Task: estimate the r2SCAN meta-GGA result for recoil-free γ-ray resonance absorption by ruthenium-99 in Ba3NdRu2O9 [P6_3/mmc].
Answer: Ru IS vs. Ru metal -0.06 mm/s, Ru quadrupole coupling constant -0.77 mm/s, V_zz(Ru) -9.94 ×10²¹ V/m² and Ru quadrupolar asymmetry parameter η_Q 0.08

Task: estimate the r2SCAN meta-GGA result for Ti2RuAl [P4/mmm].
Answer: volume-normalised absorption cross-section of a small spherical particle in water over 400–700 nm 10 μm²/μm³ and volume-normalised absorption cross-section of a small spherical particle in water over 700–1350 nm 3.7 μm²/μm³

Task: estimate the r2SCAN+rVV10 result for Tl5BrCl4 [R-3m].
Answer: avg. Bader vol. (Tl) 32.2 Å3, avg. Bader vol. (Br) 38.5 Å3 and avg. Bader vol. (Cl) 32.3 Å3

Task: estimate the r2SCAN meta-GGA result for ZrRhPd [Cmmm].
Answer: distance between the nearest zirconium and palladium atoms 2.75 Å, first-neighbor distance r(Pd–Pd) 2.76 Å and distance between the nearest zirconium and rhodium atoms 2.76 Å

Q: What does r2SCAN meta-GGA give for W2PdPt8 [C2/m]?
A: The DOS at the Fermi level is 0.80 per eV per atom.

Task: estimate the r2SCAN+rVV10 shifted to the HSE06 gap result for AgAl5Te8 [P-42m].
Answer: theoretical absorption edge offset above E_g 0.39 eV, direct absorption edge (α = 10 μm⁻¹) 3.15 eV, optical absorption coefficient for vertical transitions at a wavelength of 589 nm 1.3 per μm and theoretical maximum power conversion efficiency of a 0.5 μm thick solar cell from direct absorption 18.5 %

Q: What does r2SCAN meta-GGA give for Ca2Au9Zn3 [C222]?
A: The E_form is -0.48 eV atom⁻¹.

Q: What does r2SCAN meta-GGA give for EuCd2P2 [P-3m1]?
A: The reflectance (λ = 450 nm) is 42 %, the reflectance (λ = 550 nm) is 35 %, the reflectance (λ = 633 nm) is 33 % and the reflectance (λ = 650 nm) is 33 %.